Computed values

When a (11-20)-oriented surface of RbTlS in P3m1 (6.4 Å film) is calculated with hybrid DFT (HSE06), the IP is 4.23 eV. When the (100) surface of Li2MnTeO6 in C2 (7.1 Å film) is calculated with DFT (PBEsol), the IP is 6.07 eV. We ran DFT (r2SCAN) on a neutral S vacancy (site 2 of 3) in a sheet of ZnPS3 (30-atom cell) (remark: doubtful) and found that its IP is 6.67 eV. We ran HSEsol on a sheet of Hf3S2SeTe3 in R3 (2 layers) and found that its IP is 5.04 eV.